{"compound": "Sn2Ge2SSe3", "space_group": "Pm", "system": "+3% (001) biaxial strain, out-of-plane dimension fixed", "method": "HSE06@PBE", "calculated E_g^dir [eV]": 1.713}